Formula & Symmetry & Functional & Remark & Result \\
\hline
Cs$_{7}$Cu$_{7}$O$_{16}$(11$\bar{1}$) slab & No. 12 & r2SCAN+U & may be polar & surface energy 0.20 J/m2 \\
PdMg$_{5}$Ca & No. 63 & DFT (r2SCAN) & - & net magnetic moment 0.00 μB/atom \\